{"compound": "α-quartz SiO2(0001) with a geminal-silanol density of 9.7 nm⁻², plus 0.7 HF/nm²", "system": "recoil ejection of H2O from the surface, outward-normal kick to the whole H2O, not covalently bound, O 0.68 Å below the topmost atom, 1.44 nm² surface cell at 0 K", "method": "r2SCAN molecular dynamics", "remark": "not checked against measurements; may be off, as the trajectory didn't conserve energy well", "estimated outward kinetic energy E_k retained by H2O after ejection by a recoil of 0.7894 eV [eV]": 0.00}